DFT results

Within r2SCAN, with independent particles, Ba2Ta5Nb10O32 (P1) is found to have a 248 nm k value of the film of 1.36 and a n_film(248 nm) of 3.00.
Ir7PtBi6Sb3S7 (R3) was studied in r2SCAN+rVV10 with the gap of HSE06, with independent particles, where its 248 nm k value of the film equals 2.64 and its n_film(248 nm) equals 2.82.
Within r2SCAN+rVV10 with the gap of HSE06, with independent particles, chalcopyrite lithium indium telluride is found to have a 248 nm k value of the film of 1.51 and a n_film(248 nm) of 2.62.
Within r2SCAN with the gap of HSE06, with independent particles, TiSn3O5 (P4mm) is found to have a 248 nm k value of the film of 0.99 and a n_film(248 nm) of 2.73.
Within r2SCAN+U with the gap of HSE06, with independent particles, Li16Hf8WMo7O48 (P1) is found to have a 248 nm k value of the film of 0.31 and a n_film(248 nm) of 2.79.
Within r2SCAN with the gap of HSE06, with independent particles, Li2Ba4SrGa2P4H2S2 (P21/c) is found to have a 248 nm k value of the film of 1.52 and a n_film(248 nm) of 2.56.
BiCu7O12 (Im-3) was studied in r2SCAN+U with the gap of HSE06, with independent particles, where its 248 nm k value of the film equals 1.93 and its n_film(248 nm) equals 1.50.
MgRuB4 (Pbam) was studied in r2SCAN, with independent particles, where its 248 nm k value of the film equals 2.26 and its n_film(248 nm) equals 2.42.
Within r2SCAN+rVV10 with the gap of HSE06, with independent particles, chalcopyrite silver indium telluride is found to have a 248 nm k value of the film of 2.06 and a n_film(248 nm) of 2.75.
HfNb2ON4 (Cmc21) was studied in r2SCAN with the gap of HSE06, with independent particles, where its 248 nm k value of the film equals 1.83 and its n_film(248 nm) equals 2.61.
SrMg2P2 (P-3m1) was studied in r2SCAN with the gap of HSE06, with independent particles, where its 248 nm k value of the film equals 1.91 and its n_film(248 nm) equals 3.02.
Li2SnMoO6 (R3) was studied in r2SCAN+U with the gap of HSE06, with independent particles, where its 248 nm k value of the film equals 1.85 and its n_film(248 nm) equals 2.34.
Within r2SCAN with the gap of HSE06, with independent particles, In2MoO6 (Pbcn) is found to have a 248 nm k value of the film of 1.76 and a n_film(248 nm) of 2.35.
lead monoxide (R3) was studied in r2SCAN with the gap of HSE06, with independent particles, where its 248 nm k value of the film equals 1.34 and its n_film(248 nm) equals 2.64.
Within r2SCAN+D4 with the gap of HSE06, with independent particles, Li4Cu2Te3 (P-3m1) is found to have a 248 nm k value of the film of 1.38 and a n_film(248 nm) of 2.90.
Within r2SCAN with the gap of HSE06, with independent particles, ScHfTa2Nb2O3N7 (Cm) is found to have a 248 nm k value of the film of 1.50 and a n_film(248 nm) of 2.93.